(001)-oriented alpha-cristobalite-like CO2 surface, 7.0 Å thick layer by PBE+D4 -> valence band maximum below the vacuum level 9.12 eV
(100)-oriented ordered Ga0.8Al0.2P surface (space group I-4m2), 5.8 Å thick layer by DFT-PBE -> valence band maximum below the vacuum level 5.47 eV
(110)-oriented NbNO surface (space group I4_1md), 8.4 Å thick layer by DFT-PBEsol -> valence band maximum below the vacuum level 6.33 eV
YSc2N3, thin (110)-oriented layer, ≈9-Å-thick layer, film plane {100} in the underlying cubic frame, outermost Y exchanged for In by r2SCAN0 -> valence band maximum below the vacuum level 5.12 eV
(010)-oriented ordered InP0.6As0.4 surface (space group Cm), 6.4 Å thick layer by DFT-PBE -> valence band maximum below the vacuum level 5.09 eV
(110)-oriented chalcopyrite CdGeAs2 surface, 8.6 Å thick layer by PW91 -> valence band maximum below the vacuum level 4.95 eV
rutile ZnF2 (space group P42/mnm), (110) surface, 6.8 Å film by PBE+D3(BJ) -> valence band maximum below the vacuum level 8.36 eV
InSb, thin (110)-oriented layer, roughly 12 angstroms thick by DFT-PBEsol -> valence band maximum below the vacuum level 4.57 eV
(001)-oriented MgZr2O5 surface (space group Cmcm), 5.2 Å thick layer by HSE06@PBE -> valence band maximum below the vacuum level 6.68 eV
TaNbO5 (space group Pmn21), (100) surface, 9.6 Å film by revTPSS -> valence band maximum below the vacuum level 6.16 eV
(10-10)-oriented 4H-SiC surface, hydrogen-terminated film, 10.7 Å thick by SCAN -> valence band maximum below the vacuum level 5.17 eV
rock-salt CaS (space group Fm-3m), (001) surface, 11.3 Å film by DFT-HSE06 -> valence band maximum below the vacuum level 5.46 eV
InSe (space group R3m), sheet, 3 layers by HSE06@PBE -> valence band maximum below the vacuum level 5.81 eV
OsSe2, thin (001)-oriented layer, roughly 9 angstroms thick by DFT-r2SCAN -> valence band maximum below the vacuum level 4.91 eV
(11-20)-oriented ordered ZnS0.5Se0.5 surface (space group R3m), 7.9 Å thick layer by DFT-r2SCAN -> valence band maximum below the vacuum level 6.20 eV
ReAg2Cl6 (space group R-3), sheet, 2 layers by rev-vdW-DF2 -> valence band maximum below the vacuum level 6.34 eV
MgI2O6 (space group P3), sheet, 1 layer by PBE+D3(BJ) (remark: doubtful) -> valence band maximum below the vacuum level 8.78 eV
(100)-oriented anatase TiO2 surface, 3.8 Å thick layer by DFT-PBEsol -> valence band maximum below the vacuum level 7.43 eV; vs experimental value: TiO2 (anatase, I41/amd): ionisation energy = 7.3 eV (valence band maximum relative to vacuum)
(110)-oriented rocksalt PbSe surface (space group Fm-3m), 10.9 Å thick layer by DFT-PBE -> valence band maximum below the vacuum level 4.48 eV
(100)-oriented HfNF surface (space group Pmn2_1), 8.3 Å thick layer by HSEsol -> valence band maximum below the vacuum level 5.04 eV
(10-10)-oriented hexagonal CdSe surface, 7.4 Å thick layer by DFT (LDA) -> valence band maximum below the vacuum level 5.80 eV; vs experimental value: CdSe (P63mc): ionisation energy = 6.65 eV
BiInI2Br4 (space group P1), 2D slab, 3L by DFT (LDA) -> valence band maximum below the vacuum level 6.48 eV
(11-20)-oriented ordered Mg0.5Zn0.5Se surface (space group P3m1), 6.1 Å thick layer by DFT (LDA) -> valence band maximum below the vacuum level 6.16 eV
CsLiTeO4 (space group I-4), (100) surface, 12.1 Å film by DFT-PBE -> valence band maximum below the vacuum level 6.65 eV
(100)-oriented YSc2InN4 surface (space group I-4m2), 9.4 Å thick layer by DFT-PBE -> valence band maximum below the vacuum level 3.73 eV
(010)-oriented ordered In0.5Ga0.5N surface (space group Pmc2_1), 17.5 Å thick layer by DFT-PBEsol -> valence band maximum below the vacuum level 5.17 eV
(010)-oriented PbCd4S5 surface (space group C2/m), 7.8 Å thick layer by WC -> valence band maximum below the vacuum level 4.92 eV
quartz (SiO2) (space group P3_221), (0001) face, 5.5 Å thick layer by DFT-PBEsol -> valence band maximum below the vacuum level 8.25 eV; vs experimental value: SiO2 (amorphous): ionisation energy = 9.4 eV
Sb2Te3, sheet, under -2% of biaxial strain in its plane by DFT-PBE -> valence band maximum below the vacuum level 4.81 eV
WMo2S3Se3 (space group Cm), 2D slab, layer number N = 1 by HSE06@PBE (remark: doubtful) -> valence band maximum below the vacuum level 5.76 eV
(10-10)-oriented B4 MgSe surface, 11.0 Å thick layer by r2SCAN+D3(BJ) -> valence band maximum below the vacuum level 6.53 eV
wurtzite SiGe (space group P63mc), (11-20) surface, 7.8 Å film, hydrogen-capped by DFT-PBEsol -> valence band maximum below the vacuum level 4.76 eV